In<sub>4</sub>P<sub>2</sub>AsSb [I-4] by rSCAN => electron band mass 0.03 m_0
ZnGa<sub>2</sub>S<sub>4</sub> [P-42m] by HLE17 => electron band mass 0.27 m_0
KAgBr<sub>2</sub> [Pmmm], periodic 3/3 multilayer by LDA => electron band mass 0.28 m_0
LaBrClI [Pm], 1 + 1 superlattice by HSE06 => electron band mass 1.10 m_0
SrCaO2 [P-3m1], 3 + 3 superlattice by HSE06 => electron band mass 0.59 m_0
Li<sub>3</sub>AgH<sub>4</sub>Se<sub>2</sub>S<sub>2</sub> [P2], periodic 2/2 multilayer by LMBJ => electron band mass 0.63 m_0
Rb<sub>2</sub>K<sub>2</sub>AgAuP<sub>2</sub> [C2], periodic 1/1 multilayer by r2SCAN => electron band mass 0.37 m_0
Li<sub>2</sub>Nb<sub>2</sub>FeRuPb<sub>2</sub> [P-4m2], periodic 2/2 multilayer by BEEF-vdW (remark: doubtful) => electron band mass 0.45 m_0